Calculated properties

When an isolated pair of neutral Sr and Sb atoms (lowest electronic state found, positive if the Sb end is positive) is calculated with scalar-relativistic r2SCAN, the dipole moment function μ(R) at R = 1.3 Å is -5.54 D, the dipole moment function μ(R) at R = 1.4 Å is -1.91 D, the dipole moment function μ(R) at R = 1.5 Å is -1.97 D, the dipole moment function μ(R) at R = 1.6 Å is -1.90 D, the dipole moment function μ(R) at R = 1.8 Å is -2.03 D and the dipole moment function μ(R) at R = 2 Å is -4.43 D. We ran ωB97M-V without VV10//ωB97X-D3(BJ) on gaseous AlBr (name: aluminium monobromide) and found that its net dipole moment is 1.96 D. When gaseous SnH3 is calculated with PBE0-D3(BJ), the magnitude of the dipole moment is 0.27 D, the HOMO energy level is -6.13 eV, the theoretical HOMO/LUMO gap, ΔE$_H$-L is 3.09 eV, the ZPE is 46.1 kJ/mol, the standard molar entropy S°_m(298 K) is 240 J/(mol K) and the harmonic wavenumber of the strongest infrared band is 1907 1/cm. When a two-atom system of uncharged He and Ar in free space (for the lowest state found, signed by the polarity of the argon end) is calculated with scalar-relativistic r2SCAN, the dipole moment function μ(R) at R = 0.25 Å is 0.97 D, the dipole moment function μ(R) at R = 0.3 Å is 0.45 D, the dipole moment function μ(R) at R = 0.35 Å is 0.66 D, the dipole moment function μ(R) at R = 0.4 Å is 0.95 D, the dipole moment function μ(R) at R = 0.45 Å is 1.21 D and the dipole moment function μ(R) at R = 0.5 Å is 1.39 D. We ran ωB97X-D3(BJ) on gaseous Hf(N(SiH3)2)(CH3O)3 and found that its net dipole moment is 2.13 D. When gaseous Ti(vinyl)(OMe)3 (name: trimethoxo(vinyl)titanium) is calculated with ωB97M-V without VV10//ωB97X-D3(BJ), the net dipole moment is 1.87 D. We ran PBE0-D3(BJ) on gaseous Zr(MeCp)I3 and found that its magnitude of the dipole moment is 4.48 D, its HOMO energy level is -7.20 eV, its theoretical HOMO/LUMO gap, ΔE$_H$-L is 4.70 eV, its ZPE is 301.1 kJ/mol, its standard molar entropy S°_m(298 K) is 503 J/(mol K) and its harmonic wavenumber of the strongest infrared band is 839 1/cm. We ran ωB97M-V without VV10//ωB97X-D3(BJ) on gaseous WS3 (name: tungsten trisulfide) and found that its net dipole moment is 3.30 D.